Computed values

formula & symmetry & case & method & remark & result \\
\hline
Cu2InSb2 (copper indium antimonide) & P-3m1, No. 164 & - & HSE06 hybrid DFT & - & lowest zone-center optical phonon frequency (negative if imaginary) 74.56 cm^-1 \\
L12 PtCu3 & - & - & GGA-PBEsol & - & lowest zone-center optical phonon frequency (negative if imaginary) 142.4 cm^-1 \\
intermetallic Zr4AgCu & P4/mmm, No. 123 & - & MACE-MPA-0 (machine-learned potential) & - & lowest zone-center optical phonon frequency (negative if imaginary) 73.04 cm^-1 \\
Hf3NbCN3 & Pmmm, No. 47 & - & MACE-MPA-0 (machine-learned potential) & - & lowest zone-center optical phonon frequency (negative if imaginary) 104.5 cm^-1 \\
Sc4SbTe4 & C2/m, No. 12 & uniaxial strain ε = -1% along [001] & r2SCAN meta-GGA & - & lowest zone-center optical phonon frequency (negative if imaginary) 64.62 cm^-1 \\
intermetallic MnAgZnIn & P4mm, No. 99 & uniaxial strain ε = -2.25% along [110] & PET-OMat-S (machine-learned potential) & doubtful: it relaxed to a cell whose proportions differ from the given one's by over 8% & lowest zone-center optical phonon frequency (negative if imaginary) 63.11 cm^-1 \\
Na2TeI6 & P-31m, No. 162 & - & vdW-DF3-opt1 & - & lowest zone-center optical phonon frequency (negative if imaginary) 18.42 cm^-1 \\
Nb2WMoC4 (niobium tungsten molybdenum carbide) & P3m1, No. 156 & - & GGA-PBEsol & - & lowest zone-center optical phonon frequency (negative if imaginary) 107.9 cm^-1; phonon-limited basal-plane resistivity at 300 K 20.55 μΩ cm; 300 K lattice-scattering resistivity along c 93.94 μΩ cm; λ 0.507; mean free path l_e of conduction electrons at 300 K 5.209 nm \\